Within r2SCAN meta-GGA, CaCr₂O₆ (C2/m, #12) is found to have a mean interatomic distance between chromium and its 5 nearest neighbouring atoms of 1.807 Å.